Formula, Symmetry, Case, Theory, Remark, Result
HfO8Ti3, C222, -, r2SCAN+rVV10, -, formation energy -3.46 eV/atom
BeIn2Li2Mg3Te8, C2, -, r2SCAN+rVV10, -, volume 31.4 Å³/atom
N24ReTa3W12, P-31m, -, r2SCAN, -, bulk modulus 274 GPa
AlCuN4Si2, I-4, -, a fit to the RPA's screening (on r2SCAN's bands), -, inverse range of the screening 1.45 Å⁻¹
TaTe2, P-62c, (0001) surface, r2SCAN+rVV10, -, surface energy 0.15 J/m2
As2Sn, Pa-3, -, r2SCAN+rVV10, -, formation energy -0.05 eV/atom
La3N11Si6, P4bm, site: La1, "r2SCAN+U, at the ground state's structure", -, estimated depth of Ce³⁺'s 5d level below the conduction band 0.55 eV
Cs2O3Sn, Cmc2_1, -, r2SCAN, -, formation energy -1.68 eV/atom
Nb2S2Ta3, I4/mmm, -, PBEsol, -, net magnetic moment 0.00 μB/atom
Al5Ga3O12, Cm, potassium in an interstitial position (K_i), "the study of a defect (r2SCAN, against HSE06's band edges)", -, "defect's formation energy in mid-gap, under the growth that favours it 7.08 eV"
KNbO2, P-6m2, missing oxygen atom (VO), the study of a defect in DD-RSH-CAM (with r2SCAN's lattice and size correction), -, "defect's acceptor level by DD-RSH-CAM, above the valence-band top 1.27 eV; defect's deepest level by DD-RSH-CAM, from the nearer band edge 0.70 eV"
Sb4Se3, R-3m, -, r2SCAN+rVV10, -, surface energy of the lowest termination of the easiest face 0.16 J/m²; work function of the lowest termination of the easiest face 4.78 eV
CoNi3Si6P2, R-3m, "(02-21) surface, no spin", r2SCAN, -, surface energy 0.88 J/m2
Ti4Ta7WRe3Al, Fm-3m, -, PBEsol, -, shear modulus 47 GPa; Young's modulus 131 GPa
Be15Se16Zn, C2/m, (301) surface, r2SCAN, perhaps lowered by a distortion, surface energy 0.08 J/m2
Zn3Ti2O7, Cmc21, -, r2SCAN, -, formation energy -2.42 eV/atom